DFT results

anisotropic Eliashberg theory in PBEsol, with spin-orbit coupling gives TlBi2 (P6/mmm) a superconducting temperature by anisotropic Eliashberg theory, with spin-orbit coupling of 5.6 K.